Relaxed structures from a DFT study of the reaction NH3 → NH2* + H* (dissociative adsorption) on bare W(110)

They can include metastable forms and reference structures, such as a clean host or a free molecule. Learned potentials proposed many of the starting structures, and made any amorphous part.

A slab (H3NW64), relaxed in r2SCAN+rVV10 with the first 32 atoms held:
68
Lattice="10.9511 0 0 -3.6504 10.3248 0 0 0 22.5" pbc="T T F"
W 0.913 1.291 6
W 3.65 1.291 6
W 6.388 1.291 6
W 9.126 1.291 6
W 0 3.872 6
W 2.738 3.872 6
W 5.475 3.872 6
W 8.213 3.872 6
W -0.913 6.453 6
W 1.825 6.453 6
W 4.563 6.453 6
W 7.301 6.453 6
W -1.825 9.034 6
W 0.913 9.034 6
W 3.65 9.034 6
W 6.388 9.034 6
W 0 0 8.235
W 2.738 0 8.235
W 5.476 0 8.235
W 8.213 0 8.235
W -0.913 2.581 8.235
W 1.825 2.581 8.235
W 4.563 2.581 8.235
W 7.301 2.581 8.235
W -1.825 5.162 8.235
W 0.913 5.162 8.235
W 3.65 5.162 8.235
W 6.388 5.162 8.235
W -2.738 7.744 8.235
W 0 7.744 8.235
W 2.738 7.744 8.235
W 5.475 7.744 8.235
W 0.912 1.291 10.48
W 3.65 1.29 10.478
W 6.388 1.288 10.475
W 9.126 1.292 10.475
W -0.002 3.871 10.475
W 2.735 3.871 10.476
W 5.474 3.871 10.475
W 8.2 3.881 10.484
W 4.577 6.443 10.486
W -0.91 6.453 10.475
W 1.826 6.454 10.475
W 7.302 6.455 10.476
W -1.825 9.035 10.478
W 0.913 9.034 10.48
W 3.65 9.033 10.475
W 6.388 9.037 10.476
W -0.001 0.004 12.643
W 2.738 0 12.65
W 8.213 0 12.644
W 1.821 2.581 12.643
W 4.555 2.572 12.633
W 7.296 2.565 12.624
W 10.033 2.585 12.645
W -1.812 5.173 12.624
W 0.912 5.163 12.643
W 3.636 5.153 12.625
W 0.003 7.745 12.643
W 2.741 7.742 12.646
W -2.731 7.754 12.632
W 5.48 7.761 12.625
W 1.825 10.322 12.643
W 6.388 5.162 12.775
N 6.405 5.152 15.048
H 7.189 4.601 15.387
H 5.551 4.743 15.415
H 6.5 6.094 15.414

A slab (H3NW64), relaxed in r2SCAN+rVV10 with the first 32 atoms held:
68
Lattice="10.9511 0 0 -3.6504 10.3248 0 0 0 22.5" pbc="T T F"
W 0.913 1.291 6
W 3.65 1.291 6
W 6.388 1.291 6
W 9.126 1.291 6
W 0 3.872 6
W 2.738 3.872 6
W 5.476 3.872 6
W 8.213 3.872 6
W -0.913 6.453 6
W 1.825 6.453 6
W 4.563 6.453 6
W 7.301 6.453 6
W -1.825 9.034 6
W 0.913 9.034 6
W 3.65 9.034 6
W 6.388 9.034 6
W 0 0 8.235
W 2.738 0 8.235
W 5.476 0 8.235
W 8.213 0 8.235
W -0.913 2.581 8.235
W 1.825 2.581 8.235
W 4.563 2.581 8.235
W 7.301 2.581 8.235
W -1.825 5.162 8.235
W 0.913 5.162 8.235
W 3.65 5.162 8.235
W 6.388 5.162 8.235
W -2.738 7.744 8.235
W 0 7.744 8.235
W 2.738 7.744 8.235
W 5.476 7.744 8.235
W 0.91 1.29 10.475
W 3.65 1.289 10.475
W 6.375 1.3 10.485
W 9.125 1.29 10.475
W 0.001 3.872 10.475
W 2.751 3.862 10.485
W 5.477 3.873 10.475
W 8.216 3.872 10.475
W -0.911 6.452 10.48
W 1.825 6.452 10.475
W 4.563 6.455 10.475
W 7.301 6.453 10.478
W -1.825 9.034 10.478
W 0.913 9.031 10.475
W 3.651 9.035 10.475
W 6.387 9.035 10.48
W 8.21 0.003 12.646
W -0.912 2.581 12.643
W 1.812 2.571 12.624
W 7.315 2.591 12.624
W -1.821 5.163 12.644
W 0.918 5.159 12.645
W 3.656 5.179 12.624
W 6.397 5.172 12.633
W -2.738 7.743 12.649
W 0.001 7.74 12.644
W 2.738 7.744 12.644
W 5.475 7.747 12.643
W -0.919 10.314 12.633
W 1.821 10.308 12.625
W 7.297 10.324 12.643
W 4.563 2.582 12.773
N 4.549 2.592 15.045
H 4.466 1.649 15.412
H 5.399 3.011 15.411
H 3.759 3.134 15.384

A slab (H3NW64), relaxed in r2SCAN+rVV10 with the first 32 atoms held:
68
Lattice="10.9511 0 0 -3.6504 10.3248 0 0 0 22.5" pbc="T T F"
W 0.913 1.291 6
W 3.65 1.291 6
W 6.388 1.291 6
W 9.126 1.291 6
W 0 3.872 6
W 2.738 3.872 6
W 5.475 3.872 6
W 8.213 3.872 6
W -0.913 6.453 6
W 1.825 6.453 6
W 4.563 6.453 6
W 7.301 6.453 6
W -1.825 9.034 6
W 0.913 9.034 6
W 3.65 9.034 6
W 6.388 9.034 6
W 0 0 8.235
W 2.738 0 8.235
W 5.476 0 8.235
W 8.213 0 8.235
W -0.913 2.581 8.235
W 1.825 2.581 8.235
W 4.563 2.581 8.235
W 7.301 2.581 8.235
W -1.825 5.162 8.235
W 0.913 5.162 8.235
W 3.65 5.162 8.235
W 6.388 5.162 8.235
W -2.738 7.744 8.235
W 0 7.744 8.235
W 2.738 7.744 8.235
W 5.475 7.744 8.235
W 0.913 1.293 10.476
W 3.651 1.287 10.48
W 6.389 1.287 10.477
W 9.13 1.291 10.465
W -0.008 3.883 10.481
W 2.734 3.875 10.479
W 5.466 3.873 10.481
W 8.209 3.881 10.491
W 4.568 6.444 10.482
W 7.312 6.444 10.489
W -0.901 6.452 10.473
W 1.828 6.452 10.476
W -1.824 9.037 10.478
W 0.916 9.035 10.48
W 3.65 9.031 10.475
W 6.386 9.033 10.467
W -0.003 0.009 12.636
W 2.751 0.01 12.642
W 7.309 2.51 12.602
W 1.814 2.589 12.634
W 10.027 2.569 12.636
W 0.901 5.165 12.64
W 0.006 7.743 12.635
W 2.743 7.737 12.64
W -2.728 7.787 12.602
W 5.487 7.754 12.632
W 1.825 10.323 12.647
W 4.574 10.308 12.639
W 4.565 2.564 12.655
W 9.121 5.141 12.738
W 3.655 5.17 12.653
W 6.404 5.187 12.743
H 4.908 4.253 13.768
N 7.779 5.134 14.429
H 7.84 4.308 15.016
H 7.716 5.946 15.034

A slab (H3NW64), relaxed in r2SCAN+rVV10 with the first 32 atoms held:
68
Lattice="10.9511 0 0 -3.6504 10.3248 0 0 0 22.5" pbc="T T F"
W 0.913 1.291 6
W 3.65 1.291 6
W 6.388 1.291 6
W 9.126 1.291 6
W 0 3.872 6
W 2.738 3.872 6
W 5.475 3.872 6
W 8.213 3.872 6
W -0.913 6.453 6
W 1.825 6.453 6
W 4.563 6.453 6
W 7.301 6.453 6
W -1.825 9.034 6
W 0.913 9.034 6
W 3.65 9.034 6
W 6.388 9.034 6
W 0 0 8.235
W 2.738 0 8.235
W 5.476 0 8.235
W 8.213 0 8.235
W -0.913 2.581 8.235
W 1.825 2.581 8.235
W 4.563 2.581 8.235
W 7.301 2.581 8.235
W -1.825 5.162 8.235
W 0.913 5.162 8.235
W 3.65 5.162 8.235
W 6.388 5.162 8.235
W -2.738 7.744 8.235
W 0 7.744 8.235
W 2.738 7.744 8.235
W 5.475 7.744 8.235
W 0.913 1.293 10.467
W 3.663 1.284 10.489
W 6.378 1.292 10.491
W 9.127 1.287 10.465
W 0.003 3.873 10.475
W 2.748 3.87 10.482
W 5.471 3.881 10.481
W 8.217 3.872 10.477
W -0.912 6.45 10.48
W 1.827 6.451 10.476
W 4.559 6.455 10.479
W 7.304 6.453 10.48
W -1.827 9.032 10.478
W 0.918 9.024 10.473
W 3.637 9.038 10.481
W 6.386 9.033 10.476
W 8.222 0.016 12.636
W 10.942 0 12.636
W -0.893 2.577 12.639
W 1.82 2.567 12.632
W 7.371 2.598 12.602
W -1.823 5.164 12.648
W 0.921 5.16 12.64
W 0.002 7.738 12.635
W 8.208 7.727 12.642
W 2.732 7.754 12.64
W 5.465 7.752 12.635
W -0.95 10.3 12.602
W 5.494 0.012 12.738
W 4.545 2.559 12.743
W 3.645 5.156 12.653
W 6.405 5.166 12.655
H 4.927 4.281 13.769
N 5.056 1.282 14.429
H 4.27 1.069 15.035
H 5.855 1.499 15.016

A slab (H3NW64), relaxed in r2SCAN+rVV10 with the first 32 atoms held:
68
Lattice="10.9511 0 0 -3.6504 10.3248 0 0 0 22.5" pbc="T T F"
W 0.913 1.291 6
W 3.65 1.291 6
W 6.388 1.291 6
W 9.126 1.291 6
W 0 3.872 6
W 2.738 3.872 6
W 5.475 3.872 6
W 8.213 3.872 6
W -0.913 6.453 6
W 1.825 6.453 6
W 4.563 6.453 6
W 7.301 6.453 6
W -1.825 9.034 6
W 0.913 9.034 6
W 3.65 9.034 6
W 6.388 9.034 6
W 0 0 8.235
W 2.738 0 8.235
W 5.476 0 8.235
W 8.213 0 8.235
W -0.913 2.581 8.235
W 1.825 2.581 8.235
W 4.563 2.581 8.235
W 7.301 2.581 8.235
W -1.825 5.162 8.235
W 0.913 5.162 8.235
W 3.65 5.162 8.235
W 6.388 5.162 8.235
W -2.738 7.744 8.235
W 0 7.744 8.235
W 2.738 7.744 8.235
W 5.475 7.744 8.235
W 0.904 1.293 10.477
W 3.646 1.3 10.493
W 6.382 1.299 10.482
W 9.124 1.292 10.475
W 0.008 3.863 10.481
W 2.745 3.864 10.493
W 5.487 3.871 10.481
W 8.217 3.869 10.479
W -0.912 6.449 10.476
W 1.821 6.452 10.465
W 4.562 6.456 10.475
W 7.306 6.452 10.478
W -1.825 9.032 10.478
W 0.916 9.034 10.467
W 3.65 9.036 10.474
W 6.387 9.033 10.48
W -0.891 2.575 12.642
W 7.306 2.558 12.637
W -1.82 5.151 12.639
W 0.938 5.171 12.639
W 3.651 5.23 12.608
W 0.008 7.732 12.636
W 8.204 7.727 12.643
W 2.735 7.753 12.636
W 5.476 7.753 12.641
W -0.922 10.269 12.601
W 1.814 10.313 12.636
W 4.561 10.322 12.642
W 7.295 10.321 12.636
W 1.819 2.598 12.731
W 6.414 5.157 12.656
W 4.553 2.537 12.755
H 4.953 4.331 13.701
N 3.158 2.482 14.423
H 3.19 1.648 14.999
H 3.103 3.287 15.039

A slab (H3NW64), relaxed in r2SCAN+rVV10 with the first 32 atoms held:
68
Lattice="10.9511 0 0 -3.6504 10.3248 0 0 0 22.5" pbc="T T F"
W 0.913 1.291 6
W 3.65 1.291 6
W 6.388 1.291 6
W 9.126 1.291 6
W 0 3.872 6
W 2.738 3.872 6
W 5.476 3.872 6
W 8.213 3.872 6
W -0.913 6.453 6
W 1.825 6.453 6
W 4.563 6.453 6
W 7.301 6.453 6
W -1.825 9.034 6
W 0.913 9.034 6
W 3.65 9.034 6
W 6.388 9.034 6
W 0 0 8.235
W 2.738 0 8.235
W 5.476 0 8.235
W 8.213 0 8.235
W -0.913 2.581 8.235
W 1.825 2.581 8.235
W 4.563 2.581 8.235
W 7.301 2.581 8.235
W -1.825 5.162 8.235
W 0.913 5.162 8.235
W 3.65 5.162 8.235
W 6.388 5.162 8.235
W -2.738 7.744 8.235
W 0 7.744 8.235
W 2.738 7.744 8.235
W 5.476 7.744 8.235
W 0.901 1.292 10.474
W 3.64 1.3 10.489
W 6.383 1.3 10.482
W 9.123 1.291 10.476
W 0.008 3.86 10.481
W 2.743 3.863 10.491
W 5.485 3.871 10.481
W 8.217 3.868 10.479
W -0.913 6.451 10.476
W 1.821 6.453 10.465
W 4.562 6.456 10.477
W 7.3 6.456 10.48
W -1.826 9.032 10.478
W 0.915 9.035 10.467
W 3.651 9.038 10.475
W 6.385 9.033 10.48
W 8.208 0.008 12.64
W 10.945 0 12.635
W -0.9 2.579 12.639
W -1.813 5.155 12.635
W 0.925 5.175 12.636
W 3.642 5.234 12.602
W 0.003 7.735 12.636
W 5.476 7.745 12.647
W 8.2 7.733 12.642
W 2.727 7.761 12.639
W -0.923 10.282 12.602
W 1.814 10.315 12.633
W 1.831 2.602 12.737
W 4.547 2.558 12.743
W 7.296 2.574 12.653
W 6.386 5.179 12.655
H 6.043 3.491 13.77
N 3.173 2.611 14.429
H 3.235 1.799 15.034
H 3.111 3.436 15.016
